| formula | space group | method | energy of the next band above the CBM at the same k-point, relative to the CBM [eV] | smallest energy separation to the next band among states near the valence band maximum [eV] | hole effective mass in the lightest direction [m₀] | effective hole mass m$_h$* along the direction of largest mass [m₀] | depth of the highest opposite-spin valence state below the valence band maximum [eV] | vertical energy spacing from the valence band edge to the next band below [eV] |
|---|---|---|---|---|---|---|---|---|
| monoclinic magnesium hafnium nitride (Mg$_4$HfN$_4$) | P2/m, No. 10 | r²SCAN | 1.36 | 0.14 | 0.36 | 8.26 | 0.00 | 0.40 |